gaseous PMe2(iPr)⁺, doublet, cation of: isopropyldimethylphosphine by ωB97X-D3(BJ) -> shortest centre–ligand P–C bond distance 1.790 Å, max. central atom-ligand distance d(P-C) 1.809 Å, smallest ∠(C–P–C) 112 degrees, maximum C–P–C valence angle 114 degrees
gaseous PMe2(iBu) by PBE0-D3(BJ) -> shortest P-C distance, centre to ligand 1.840 Å, largest P-C separation between central P and a ligand C 1.849 Å, intrinsic atomic orbital partial charge on the central phosphorus 0.55 e, q(P) of the central atom from Bader analysis 1.53 e
gaseous PMe2Ph, name: dimethyl(phenyl)phosphine by ωB97X-D3(BJ) -> shortest centre–ligand P–C bond distance 1.833 Å, max. central atom-ligand distance d(P-C) 1.842 Å, smallest ∠(C–P–C) 99 degrees, maximum C–P–C valence angle 102 degrees
gaseous PMe2(NHtBu) by PBE0-D3(BJ) -> shortest P-C distance, centre to ligand 1.833 Å, largest P-C separation between central P and a ligand C 1.843 Å, R(P-N), central atom-ligand 1.703 Å, intrinsic atomic orbital partial charge on the central phosphorus 0.71 e, q(P) of the central atom from Bader analysis 1.78 e